At the DFT-r2SCAN level, a (001) slab of orthorhombic calcium ferrate(IV) (outermost layer 2 O, subsurface O) shows a vertical relaxation of surface oxygen (negative towards the centre of the slab) of -0.17 angstrom.